Calculations on NiZnNI in R3m with DFT (LDA) yield a net magnetization of 0.40 μ_B/atom.
Calculations on SnBiSbSe4 in R3m with B3PW91 (remark: doubtful: the step to a band edge, which was taken from another method's bands, may not hold here) yield a calculated minimum direct band gap of 0.350 eV.
In the lab, unstrained HgSe (F-43m) shows a band gap of 0.0 eV (zero-gap material). With GW (G0W0@PBE), we obtain for cinnabar-type mercury(II) selenide in P3_121 ((10-10) plane strained biaxially by +4.5%) a calculated minimum direct band gap of 1.264 eV.
Calculations on ZrGeO4 in R-3m with MACE-MPA-0 (machine-learned potential) (remark: doubtful: it relaxed to a cell whose proportions differ from the given one's by over 8%) yield an elastic constant C44 of 167.0 GPa, a ν (Hill average) of 0.349, a polycrystalline longitudinal sound velocity of 7.113 km/s, a transverse wave speed cT in a polycrystalline solid of 3.429 km/s and an elastic-constant Debye temperature TD of 525.6 K.